Calculated properties

non-crystalline SiO<sub>2</sub> of normal mass density from a bond-switching simulation, one CH4 molecule, guest at the saddle point in one glass model's migration bottleneck, inside a ring with 10 Si and 10 O members, centred 2.54 Å from the nearest atom before gas insertion, tightest contact H to O 2.16 Å; r2SCAN+rVV10 (remark: the glass is a bond-switching model); 13th largest harmonic wavenumber of the guest species with the host immobilized: 250 cm-1; 14th largest harmonic wavenumber of the guest species with the host immobilized: 190 cm-1